Computed values

Crystal; Space group; Case; Theory; Result
Mg2HgCdSe4; I-42m; Cr on Mg's site; r2SCAN+rVV10 with HSE06 band edges; "N_unpaired (q = +2) 2; N_unpaired (q = +1) 3; N_unpaired (q = 0) 4"
zinc-blende GaP; F-43m; O on P's site; r2SCAN with HSE06 band edges; "N_unpaired (q = +1) 0.00; N_unpaired (q = 0) 1; N_unpaired (q = -1) 0.00"